First-principles data

HSE06 run on copper nickel manganese oxide (CuNiMnO₄) (space group P4₁22, No. 91), temperature: 300 finished: share of the heat-carrying phonons' scattering that is by four-phonon collisions at 300 K by the Boltzmann equation in HSE06 = 4.7 %, free path beyond which half of the heat is carried at 300 K by the Boltzmann equation in HSE06 = 9.8 nm, rise in the lattice thermal conductivity in HSE06 at 300 K with one isotope of each element = 1.03 %
r2SCAN+rVV10 run on calcium manganese telluride (Ca₄MnTe₅) (space group I4̄, No. 82) finished: lowest optical vibration at Γ = 40 cm⁻¹